Al₃GaSc₄N₈ (R3m) was studied in DFT-r2SCAN, where its mass density equals 4.611 g cm⁻³, its average nearest-neighbor distance equals 2.141 Å, its lattice parameter a equals 3.042 Å, its cell length c equals 59.66 Å and its avg. NN distance at the Ga site (6 neighbors) equals 2.144 Å.
Within DFT-r2SCAN, Pb₂Ag₂ScCa (P3̄m1) is found to have a mass density of 8.092 g cm⁻³, an average nearest-neighbor distance of 2.939 Å, a lattice parameter a of 4.771 Å, a cell length c of 7.445 Å and an avg. NN distance at the Ag site (7 neighbors) of 2.939 Å.